Simulation summary

Calculations on intermetallic MgLaSn (No. 194) with r²SCAN yield a density of states within about 0.4 eV of the Fermi level of 0.277 states/eV per atom.
Calculations on a neutral missing La atom (V_La) (next to 6 Ag and 1 Pd) in intermetallic La4PdAg3 (No. 25) (32-atom supercell) with r²SCAN+SOC yield a density of states within about 0.4 eV of the Fermi level of 0.908 states/eV per atom.
Calculations on Y substituting for Sn in delta-AuSn (P63/mmc) (12.5% Y) with revTPSS yield a density of states within about 0.4 eV of the Fermi level of 0.390 states/eV per atom.
With r²SCAN, we obtain for hafnium niobium carbide (Hf4NbC5) (No. 166) a density of states within about 0.4 eV of the Fermi level of 0.194 states/eV per atom.
With HSE, we obtain for a neutral O interstitial in AuAg12Sn6 (R-3) (38-atom cell) a density of states within about 0.4 eV of the Fermi level of 0.275 states/eV per atom.
With HISS, we obtain for a neutral interstitial C atom (C_i) in intermetallic Ca3MgPd8 (No. 8) (36-atom supercell) a density of states within about 0.4 eV of the Fermi level of 0.309 states/eV per atom.
With v2-sregTM, we obtain for Cd replacing Nb (Cd_Nb) in A15 Nb3Ir (1 in every 24 substituted) a density of states within about 0.4 eV of the Fermi level of 0.720 states/eV per atom.
Calculations on W replacing Nb (W_Nb) in intermetallic Ti2NbRuAl4 (No. 47) (1 in every 4 substituted) with HSE yield a density of states within about 0.4 eV of the Fermi level of 0.483 states/eV per atom.
Calculations on palladium selenide (PdSe2) (No. 205) with LDA yield a density of states within about 0.4 eV of the Fermi level of 0.557 states/eV per atom.
Calculations on a neutral Ag antisite on the Sn site (Ag_Sn) in intermetallic AgSnBi (No. 166) (24-atom supercell) with vdW-DF-cx yield a density of states within about 0.4 eV of the Fermi level of 0.251 states/eV per atom.
With HSE, we obtain for Ti3NbCo4Si4 (Pm) a density of states within about 0.4 eV of the Fermi level of 0.447 states/eV per atom and an energy of mixing from NbCoSi and TiCoSi in the R-3m structure of 2.051 meV/atom.
Calculations on cobalt ruthenium nickel silicide (CoRuNi2Si2) (No. 31) with r²SCAN yield a density of states within about 0.4 eV of the Fermi level of 0.484 states/eV per atom, a spin polarisation near the Fermi level of -40.84 %, a shear modulus (Hill average) of 82.94 GPa, a Young's modulus (Hill average) of 220.3 GPa, a largest spin moment on one atom of 1.472 μB and an energy of mixing from CoNiSi and RuNiSi in the Pnma structure of -12.94 meV/atom.
With SCAN, we obtain for barium copper oxide (BaCu2O3) (No. 10) a density of states within about 0.4 eV of the Fermi level of 0.297 states/eV per atom.
With r²SCAN, we obtain for manganese iron germanide (Mn3Fe2Ge3) (No. 193) a density of states within about 0.4 eV of the Fermi level of 0.456 states/eV per atom, a spin polarisation near the Fermi level of -33.59 % and a largest spin moment on one atom of 3.560 μB.
Calculations on scandium niobium silicide (ScNbSi) (No. 129) with r²SCAN yield a density of states within about 0.4 eV of the Fermi level of 0.725 states/eV per atom.
Calculations on a neutral missing La atom (V_La) in La2Ir4GeAs3 (No. 115) (30-atom supercell) with r²SCAN yield a density of states within about 0.4 eV of the Fermi level of 0.514 states/eV per atom.
With AM05, we obtain for Ba2Pd2LiAgZn2 (No. 6) a density of states within about 0.4 eV of the Fermi level of 0.457 states/eV per atom and an energy of mixing from BaPdAgZn and BaPdLiZn in the R3m structure of -5.242 meV/atom.
Calculations on a neutral missing Zn atom (V_Zn) in intermetallic Mg6ZnAl (No. 187) (48-atom supercell) with GGA-PBEsol yield a density of states within about 0.4 eV of the Fermi level of 0.380 states/eV per atom.
With TM, we obtain for zirconium titanium gallium carbide (Zr2TiGaC) (No. 63) a density of states within about 0.4 eV of the Fermi level of 0.745 states/eV per atom.
With GGA-PBEsol, we obtain for Hf replacing Zr (Hf_Zr) (10-fold site) in zirconium copper silicide (Zr2CuSi4) (No. 63) (with 12.5% hafnium) a density of states within about 0.4 eV of the Fermi level of 0.270 states/eV per atom.
Calculations on magnesium antimonide (Mg15Sb) (No. 187) with HISS yield a density of states within about 0.4 eV of the Fermi level of 0.326 states/eV per atom.
With HSE, we obtain for Fe replacing In (Fe_In) in rock salt InP (with 6.25% iron) a density of states within about 0.4 eV of the Fermi level of 0.372 states/eV per atom.
Calculations on intermetallic BaRh4Sn6 (No. 121) with r²SCAN yield a density of states within about 0.4 eV of the Fermi level of 0.298 states/eV per atom.
Calculations on intermetallic Ru2IrCuAl4 (No. 123) with LDA yield a density of states within about 0.4 eV of the Fermi level of 0.326 states/eV per atom.
Calculations on rubidium potassium palladium fluoride (Rb2KPdF6) (No. 87) with r²SCAN+SOC yield a density of states within about 0.4 eV of the Fermi level of 0.286 states/eV per atom.
Calculations on a neutral missing Zn atom (V_Zn) (3-fold site) in barium zinc silicide (Ba3Zn4Si4) (No. 71) (33-atom supercell) with r²SCAN yield a density of states within about 0.4 eV of the Fermi level of 0.339 states/eV per atom.
With r²SCAN, we obtain for Cd replacing In (Cd_In) in intermetallic U2Ir2In (No. 127) (1 in every 6 substituted) a density of states within about 0.4 eV of the Fermi level of 1.288 states/eV per atom, a spin polarisation near the Fermi level of 45.88 %, a net spin moment of the cell of 21.49 μB and a largest spin moment on one atom of 1.840 μB.
Calculations on intermetallic La5Pd5Zn2 (No. 12) with r²SCAN+SOC yield a density of states within about 0.4 eV of the Fermi level of 0.624 states/eV per atom.
Calculations on Sn replacing In (Sn_In) in magnesium indium nitride (Mg6In2N) (No. 123) (1 in every 8 substituted) with GGA-PBEsol yield a density of states within about 0.4 eV of the Fermi level of 0.326 states/eV per atom.
Calculations on Zr5Sb3P (P63/mcm) with r²SCAN+SOC yield a density of states within about 0.4 eV of the Fermi level of 0.540 states/eV per atom.
With GGA-PBEsol, we obtain for Nb2MoWPt2Al10 (No. 42) a density of states within about 0.4 eV of the Fermi level of 0.448 states/eV per atom and an energy of mixing from NbMoPtAl5 and NbWPtAl5 in the Pmm2 structure of -0.634 meV/atom.
Calculations on calcium palladium rhodium germanide (CaPdRhGe2) (No. 119) with r²SCAN yield a density of states within about 0.4 eV of the Fermi level of 0.509 states/eV per atom.